With DFT-LDA, we obtain for Ruddlesden-Popper Sr4Ti3O10 (stress-free) (remark: not checked against measurements) an energy relative to 3 perovskite SrTiO3 + 1 rock-salt SrO of -236.1 meV per formula unit.